[PET-OMat-S (machine-learned potential)] LaZrGe [P4/nmm] (remark: without LO-TO splitting): highest optical phonon frequency at Γ = 207 cm⁻¹
[r2SCAN] SrPtTeO₆ [P312], biaxially strained by -4.5% in the (0001) plane (remark: without LO-TO splitting): highest optical phonon frequency at Γ = 698 cm⁻¹
[optB88-vdW] W₂Ta₂Si₇Ge [I4mm]: E_form = -0.15 eV/atom
[r2SCAN] NaKS [F-43m]: volume per atom = 28.9 Å^3/atom
[HSE06] TaW₂N₃ [Cm] (remark: doubtful: it includes the strain energy of another functional's geometry): E_form = -0.44 eV/atom
[HSE06] Sc4PSb3 [Cmmm]: E_form = -1.23 eV/atom
[LDA] Li₂HgSe₂ [I4/mmm]: hole conductivity effective mass (directional harmonic mean) = 0.567 mₑ
[HSE06] LaPdZnGe2 [I-4m2], +2% biaxial strain in the (110) plane: density of states within about 0.2 eV of the Fermi energy = 0.190 states/eV per atom, E(ε) − E(0) = 8.083 meV/atom, average in-plane normal stress (+ tensile, − compressive) = 3.320 GPa